First-principles data

Calculations on the HfSiO4 (101)/Cu (001) interface with r²SCAN+rVV10 (remark: this method failed a lab check: a work of adhesion's change between two substrates) yield a work of separation (WoS) of 1.19 J m-2, an effective work of adhesion min(W_sep, 2γ_metal) of 1.19 J m-2 and a Young contact angle θY of 114 °.
With r²SCAN+rVV10, we obtain for L12 NbIr3 (100) on a monoclinic Hf2Te (001) substrate a work of interfacial separation of 2.92 J m-2, a closest atomic contact across the interface of 2.55 angstrom and a work function of NbIr3 minus that of Hf2Te of 1.61 eV.
Calculations on orthorhombic Ni3B (001) on a fcc Cu (111) substrate, lattice match 3 with r²SCAN+rVV10 yield a work of interfacial separation of 3.79 J m-2, a closest atomic contact across the interface of 1.97 angstrom and a work function of Ni3B minus that of Cu of 0.209 eV.
With r²SCAN+rVV10, we obtain for HfO2 (001) [Pbca] on an orthorhombic CsCuO (100) substrate a work of interfacial separation of 0.931 J m-2, a closest atomic contact across the interface of 2.02 angstrom and an interface dipole potential step ΔV of 2.56 eV.
With r²SCAN+rVV10, we obtain for fcc Pd (100) on a pyroxene-type BiGaO3 (100) substrate, lattice match 3 (remark: this method failed a lab check: work of separation) a work of interfacial separation of 1.46 J m-2.
With r²SCAN+rVV10, we obtain for hexagonal WN (10-12) on a tetragonal CdZnTe2 (001) [zincblende (100)] substrate, lattice match 3 (remark: this method failed a lab check: work of separation) a work of interfacial separation of 1.77 J m-2.
Calculations on chalcopyrite CuAlTe2 (110) on a cation-ordered rock-salt Li3NbO4 (110) substrate with r²SCAN+rVV10 yield a work of interfacial separation of 0.729 J m-2, a closest atomic contact across the interface of 1.81 angstrom and an interface dipole potential step ΔV of 2.04 eV.
Measurements on Au on SiO2 find a work of adhesion of 0.227 J/m² (1353 K, liquid metal, in high vacuum, sessile drop). With r²SCAN+rVV10, we obtain for the quartz-type SiO2 (0001)/Au (111) interface (remark: this method failed a lab check: a work of adhesion's change between two substrates) a work of separation (WoS) of 0.350 J m-2, an effective work of adhesion min(W_sep, 2γ_metal) of 0.351 J m-2 and a Young contact angle θY of 136 °.
Calculations on I-42m Cu2ZnGeSe4(101) on I-42d CuInS2(101) with r²SCAN+rVV10 yield a work of interfacial separation of 1.51 J m-2, a closest atomic contact across the interface of 2.26 angstrom and an interface dipole potential step ΔV of 0.294 eV.
Calculations on Cmc21 Zn2PN3(100) on Cmc21 Si2N2O(100), fit 2 with r²SCAN+rVV10 yield a work of interfacial separation of 1.22 J m-2, a closest atomic contact across the interface of 1.82 angstrom and an interface dipole potential step ΔV of -0.825 eV.
With r²SCAN+rVV10, we obtain for F-43m GaSb(110) on P2/c ScNbO4(110), fit 2 a work of interfacial separation of 0.424 J m-2, a closest atomic contact across the interface of 1.91 angstrom and an interface dipole potential step ΔV of 0.692 eV.
With r²SCAN+rVV10, we obtain for R-3m NaInS2(10-14) on P4mm BaTiO3(100) a work of interfacial separation of 1.27 J m-2, a closest atomic contact across the interface of 2.46 angstrom and an interface dipole potential step ΔV of -0.639 eV.
Calculations on hexagonal WSe2 (0001) on an orthorhombic GeSe (100) substrate with r²SCAN+rVV10 yield a work of interfacial separation of 0.383 J m-2, a closest atomic contact across the interface of 3.43 angstrom and an interface dipole potential step ΔV of -0.0455 eV.
Calculations on cubic VH2 (110) on a tetragonal GeO2 (110) substrate with r²SCAN+rVV10 (remark: this method failed a lab check: work of separation) yield a work of interfacial separation of 1.86 J m-2.
With r²SCAN+rVV10, we obtain for R3m BaTiO3(11-20) on Fd-3m Si(110), fit 3 a work of interfacial separation of 1.78 J m-2 and a closest atomic contact across the interface of 1.67 angstrom.
With r²SCAN+rVV10, we obtain for hexagonal CdS (0001)B on a cubic PbS (111) substrate, lattice match 2 a work of interfacial separation of 0.948 J m-2, a closest atomic contact across the interface of 2.63 angstrom and an interface dipole potential step ΔV of 0.824 eV.